Computed values

Formula & Case & Functional & Remark & Result \\
\hline
Ti(C$_{10}$H$_{19}$BN)Cl$_3$ in the solid state & P21/c molecular crystal with 4 formula units in the primitive unit cell & PBE0-D4//rev-vdW-DF2 & the same calculation in rev-vdW-DF2 missed its lab check on differences between like compounds & static-lattice sublimation energy 102.8 kJ mol⁻¹; Δ$_{sub}$H at 298 K (approximated by static Δ$_{sub}$E − 2RT) 97.9 kJ mol⁻¹; D4 dispersion contribution to the static sublimation energy 100.9 kJ mol⁻¹ \\
crystal-to-vapor transition 1/2 Ga$_2$I$_6$ → GaI$_3$ & P21/c molecular crystal with 2 formula units in the primitive unit cell & r2SCAN+rVV10//rev-vdW-DF2 & the same calculation in rev-vdW-DF2 missed its lab check on differences between like compounds & static-lattice sublimation energy 99.4 kJ mol⁻¹; solid-to-gas enthalpy change at 298 K 94.5 kJ mol⁻¹ \\